Computed values

| Crystal | Symmetry | Case | Theory | Total energy with respect to the C2 configuration with 40% unlike-atom pairs [meV per atom] |
|---|---|---|---|---|
| AlIn₃ScTe₆Y | C2, no. 5 | C2 ordered phase, 47% dissimilar pairs | r2SCAN meta-GGA | 7.264 |